the reaction CH3OH* + F* → CH3O* + HF* on W(110) by harmonic transition-state theory on r2SCAN+rVV10//rev-vdW-DF2 (remark: the same calculation in rev-vdW-DF2 missed its lab check on barriers; a lower minimum lies just before the saddle) => log10 of the forward rate constant in site⁻¹ s⁻¹ at 200 °C and unit coverages 8.5, log10 of the forward rate constant in site⁻¹ s⁻¹ at 300 °C and unit coverages 9.3, log10 of the forward rate constant in site⁻¹ s⁻¹ at 400 °C and unit coverages 9.9
IrAl (space group Pm-3m), antiphase boundary on (110), with a shift of 1/2[1-11], after sliding sideways from the ideal structure, under 3% compressive strain along the plane's normal, counting the work against that constant stress by DFT-r2SCAN (remark: this method missed its lab check) => fault energy per unit area 836 mJ/m²